Calculated properties

We ran vdW-DF2 on NO adsorbed on TiN(111), with a full layer of O in the places of the next N, and H on one O in three (coverage 1.08 per nm², intact) (remark: an idealized termination; a bond of the surface opens) and found that its shortest adsorbate–surface O–Ti distance is 1.89 angstrom.